First-principles data

Crystal & Theory & Remark & Result \\
\hline
amorphous (Nb$_{2}$O$_{5}$)$_{0.471}$(TeO$_{2}$)$_{0.529}$ & r2SCAN & a learned potential made the glass & total dielectric constant (electronic + ionic) 24.0 \\
amorphous (ZrO$_{2}$)$_{0.51}$(Ta$_{2}$O$_{5}$)$_{0.214}$(La$_{2}$O$_{3}$)$_{0.166}$(SiO$_{2}$)$_{0.11}$ & r²SCAN+rVV10 & a learned potential made the glass & volumetric mass density 6.260 g/cc; E-modulus 105 GPa; mean cationic coordination number ⟨CN⟩ 6.21; mean bond length 2.170 angstrom; per-atom formation energy -3.45 eV atom⁻¹ \\